PBEsol run on trigonal Al2Hg2CaBa (P-3m1) (remark: without LO-TO splitting) finished: highest zone-center phonon = 256 cm⁻¹
PBEsol run on Ti3MoCN3 (Pmm2) finished: formation energy = -1.36 eV per atom
vdW-DF3-opt2 run on triclinic AlPS3Se (P1) finished: volume = 22.9 Å³ per atom
HSE06 run on Rh2LiSi2 (P4/mbm), on the lattice of Rh2PdSi2 finished: theoretical band gap = 0.00 eV
r²SCAN run on monoclinic GaIn3N2As2 (Cm), biaxial ε∥ = -0.5%, (010) plane finished: lattice constant a = 12.32 Å, lattice constant b = 3.863 Å, lattice constant c = 6.709 Å, density = 6.236 g/cm³, mean distance to the nearest neighbour = 2.194 Å, shortest distance from N to its first shell of neighbours = 1.981 Å
HSE06 run on ZnZr2Sn (I4/mmm), on the lattice of MgZr2Sn finished: density of states within about 0.2 eV of the Fermi level = 0.507 states/eV per atom, mean Fermi velocity = 5.358 10⁵ m/s
SevenNet-0 (machine-learned potential) run on trigonal PtAgNaBr6 (P312) finished: shear modulus (Hill average) = 5.50 GPa, Young's modulus (Hill average) = 14.91 GPa, elastic constant C11 = 29.14 GPa, elastic constant C12 = 18.32 GPa, elastic constant C13 = 10.48 GPa, elastic constant C33 = 21.46 GPa
HSE06 run on Cs2Li4PSb (Pmm2) finished: volume = 28.4 Å³ per atom